Calculated properties

- amorphous In-Ga-Zn oxide (In:Ga:Zn = 5:1:3), H atom (neighbours Zn at 1.64 Å (which has 3 O), In at 2.02 Å (5 O), In at 2.43 Å (3 O); nearest O at 2.72 and 2.74 Å) at an O vacancy holding one H (charge -1; as H on metal; the missing O was bonded to 3 In and 1 Zn; nearest metals In at 1.9 Å, Zn at 2.3 Å, In at 2.3 Å, In at 2.5 Å and In at 3.7 Å): r²SCAN (remark: such values missed their lab check, which had only other elements; a learned potential made the glass; it may ionize in a larger cell; metals trap two of the electrons, and in HSE06 such forms are almost never as stable as charge +1) ²H quadrupolar coupling constant (C_Q) 0.040 MHz, asymmetry parameter η of the electric field gradient tensor 0.87
- dried a-SiO2 with strained, exposed Si sites and 1.4 free OH/nm², reaction Ge2H6 → GeH2(GeH3)* + H* (opening one of the surface's Si-O bonds), 1.45 nm² cell, gas at 10 Pa: transition-state theory on HSE06-D3(BJ)//r2SCAN+rVV10 (remark: r2SCAN+rVV10 missed its lab check on sticking probabilities; one patch of a glass that a learned potential made; the product can fall back, so it assumes a further step that takes 1 s; the slab has a lower form) log10(net TOF / s⁻¹) at 150 °C, without competing reactions -1.7, log10(net TOF / s⁻¹) at 250 °C, without competing reactions -2.3, log10(net TOF / s⁻¹) at 350 °C, without competing reactions -3.9, log10(net TOF / s⁻¹) at 450 °C, without competing reactions -5.1
- Mo-terminated A15 Mo3Al(001) / 8.2 O atoms per nm² / AlMo2-terminated A15 Mo3Al(001) junction, listed from the bottom up, close-packed rows parallel: GGA-PBEsol (remark: the same calculation in r2SCAN missed its lab check; an idealized interface; a lower structure may exist) minimum work of separation 2.92 J m⁻²
- CH3CH(CH3)CH2CH(CH3)CH3 adsorbed on Ru(10-15): r2SCAN+rVV10//rev-vdW-DF2 (remark: the same calculation in rev-vdW-DF2 missed its lab check) E_ads (negative if bound) -1.46 eV, reaction energy of formation from gaseous CH4 and gaseous H2 2.79 eV
- amorphous Ga-Zn oxide (Ga:Zn = 1:5), O atom (neighbours Zn at 1.93 Å (which has 3 O), Zn at 2.03 Å (4 O), Zn at 2.07 Å (3 O), Zn at 2.14 Å (4 O); 3.1 Å from the defect) at an O vacancy holding one H (charge 0; as H on metal; the missing O was bonded to 4 Zn; nearest metals Zn at 1.7 Å, Zn at 2.1 Å, Zn at 2.2 Å, Zn at 2.7 Å and Ga at 3.2 Å): HSE06 on r2SCAN geometries (remark: not checked against measurements; a learned potential made the glass; it may ionize in a larger cell; this form is never the stable one in HSE06) ¹⁷O isotropic hfcc -130 MHz, oxygen-17 principal hyperfine parameter A of smallest magnitude -122 MHz, intermediate-magnitude principal value of the ¹⁷O hyperfine tensor -123 MHz, largest-magnitude ¹⁷O A-tensor principal component -144 MHz
- a single Sb adatom on bare θ-TaN(0001), ending in Ta: transition-state theory on RPBE with rev-vdW-DF2's prefactor (remark: the same calculation in r2SCAN+rVV10 missed its lab check on barriers) Γ_hop per path in the easiest direction at 25 °C 31000 s⁻¹, Γ_hop per path in the easiest direction at 100 °C 1.2e+06 s⁻¹, Γ_hop per path in the easiest direction at 250 °C 7.4e+07 s⁻¹, Γ_hop per path in the easiest direction at 400 °C 7.4e+08 s⁻¹
- amorphous TiO2 with 4.1 OH/nm², tetrakis(dimethylamido)hafnium adsorbed on a full inhibitor layer of acetylacetone (enol) (bound by Hacac + OH* → C5H7O2* + H2O; 2.0 per nm²), less one molecule per cell,, 1.46 nm² cell, gas at 10 Pa: transition-state theory on rev-vdW-DF2//r2SCAN+rVV10 (remark: not checked against measurements; one patch of a glass that a learned potential made; with estimated vibrations) log10 of the equilibrium site occupancy (fraction of sites) by the intact molecule at 250 °C, neglecting reactions -6.3
- Ti-substituted HfO2 (monoclinic, P21/c) with a Ti cation fraction of 6.25%, clamped to the polar phase's (001) plane at -3% biaxial strain, in its own lowest orientation, one quasi-random Hf30Ti2O64 cell: r2SCAN+rVV10 Ti effective coordination number 5.9, average length of bonds to Ti 1.989 Å, Hf effective coordination number 6.6, average length of bonds to Hf 2.097 Å, O effective coordination number 3.4, average length of bonds to O 2.089 Å
- gas-phase reaction TaI3 → TaI2 + I: CCSD(T)//PBE0-D3(BJ) (remark: not checked against measurements; a ground state's spin is unsure) enthalpy change for the reaction at 298 K 317.7 kJ/mol
- CH3CHCH_ad → CH3CCH_ad + H_ad on the (010) facet of ScSi terminated by both Sc and Si (axis lengths c < a < b): harmonic transition-state theory on r2SCAN+rVV10//rev-vdW-DF2 (remark: the same calculation in rev-vdW-DF2 missed its lab check on barriers; the program warned about an electronic state) log10 of the forward rate constant in s⁻¹ at 200 °C 1.4, log10 of the forward rate constant in s⁻¹ at 300 °C 3.5, log10 of the forward rate constant in s⁻¹ at 400 °C 5.0, log10 of the reverse rate coefficient in s⁻¹ per surface site at 300 °C, for unit coverages of the reacting species 5.9
- gas-phase reaction HfCpCl3 + Si(CH3)(OSiH3)3 → Hf(CH3)CpCl2 + SiCl(OSiH3)3, second reactant: a molecular model of a methyl; surface modeled: a low-k organosilicate: transition-state theory with Eckart tunneling on r2SCAN-D4//ωB97X-D3(BJ) (remark: not checked against measurements; another of the model's groups binds in the highest saddle, which may lie too low) log10(k∞/cm³ molecule⁻¹ s⁻¹) at 100 °C -42.3, log10(k∞/cm³ molecule⁻¹ s⁻¹) at 200 °C -37.2, log10(k∞/cm³ molecule⁻¹ s⁻¹) at 300 °C -33.8, log10(k∞/cm³ molecule⁻¹ s⁻¹) at 400 °C -31.4
- BaSb2 (P21/m), r2SCAN structure, axes b < a < c: r2SCAN + Boltzmann transport with a constant relaxation time (remark: this method missed its lab check on Hall coefficients for a constant mean free path; without dispersion, so weakly bound layers or chains may lie too far apart; its Fermi surface is small, so slight doping could change this greatly) orientation-averaged normal Hall coefficient at 295 K (low field, negative for n-type conduction) -255 ×10⁻¹⁰ m³/C
- orthorhombic Pca2_1 Hf0.5Zr0.5O2 with Gd and Ce on 12.5% and 6.25% of the cation sites and compensating V_O on 3.12% of the O sites, stress-free, one quasi-random Hf13Zr13Gd4Ce2O62 cell: r2SCAN+rVV10 (remark: not checked against measurements; the polar phase is strongly distorted; a more distorted form of the stress-free polar phase is lower; 4f levels left out) computed electronic band gap (counting any defect levels) 2.4 eV
- aqueous Si-Sn scission with OH⁻ as the etching species (SiH2(OH)-SnH3 cluster for SiGeSn), 3 further explicit waters, etchant at 1 mol/L, associative path: ωB97M-V/SMD//B3LYP-D4 (remark: this method missed its lab check) complexation free energy at 25 °C (reactant complex minus separated reactants) -15.8 kJ/mol, G_rel of the Si–O bond-forming, H-transfer transition state TS1 (25 °C, zero at separated reactants) 37.1 kJ/mol, relative free energy ΔG of the adduct IM1 at 25 °C (separated reactants taken as zero) 8.9 kJ/mol, Gibbs free energy of TS2 (Si–Sn bond cleavage) relative to the separated reactants at 25 °C 18.9 kJ/mol, Gibbs free energy of the second intermediate (bond cleaved, new group on the central atom) relative to the separated reactants at 25 °C -65.5 kJ/mol, Gibbs energy ΔG of transition state 3 (hydrogen transfer step) with respect to infinitely separated reactants at 25 °C -26.4 kJ/mol
- gaseous PtOF2, name: difluorooxoplatinum: ωB97M-V//ωB97X-D3(BJ) E(cation, optimized) − E(cation, neutral geometry) -0.78 eV, energy of the relaxed anion relative to the anion at the neutral geometry -0.54 eV
- β-Si3N4 (P63/m), P on Si's site next to a vacancy of N, charge -3, spin 1/2, on the N site with 3 Si at a mean 1.74 Å, about Cs symmetry, nucleus: N with 3 Si at 1.72 to 1.77 Å, 3.08 Å from the atom with the most spin, mean of 2 alike: PBEsol on HSE06 geometries (remark: its atoms moved far from the named sites) ¹⁴N Fermi contact hyperfine constant 15.0 MHz, ¹⁴N anisotropic hyperfine constant b (A∥ = a + 2b) 1.72 MHz, e²Qq/h (¹⁴N) -2.27 MHz, spin density integrated over the atom's Voronoi cell 0.040 electrons